Calculated properties

Si0.5Ge0.5(100)-(2×1):H with one H per dimer atom, surface Si atom (bonded to Si and 2 Ge, and to Zr of the adsorbate; 0.1 Å above the adsorbate-free surface's top heavy atom) beside the adsorbed product of the step Si-H* + Zr(NMe2)4 → Si-Zr(NMe2)3* + HNMe2, coverage = 0.82/nm2 / r²SCAN+rVV10 (remark: one random arrangement of the alloy; the product may have lower forms) / interatomic distance between bonded Si atoms: 2.38 angstrom / shortest Si–Ge bond: 2.43 angstrom / max. Si-Ge bond distance: 2.48 angstrom / interatomic distance of the Si-Zr bond (substrate to adsorbate): 2.82 angstrom
p(2×2) asymmetric-dimer reconstruction of clean Si(100), surface Si atom (bonded to 3 Si, and to S of the adsorbate; 0.4 Å below the adsorbate-free surface's top heavy atom) beside intact adsorbed COS, coverage = 0.85/nm2 / r²SCAN+rVV10 (remark: partly dissociated, with a bond stretched by over 18%) / interatomic distance between bonded Si atoms: 2.35 angstrom / interatomic distance of the Si-S bond (substrate to adsorbate): 2.18 angstrom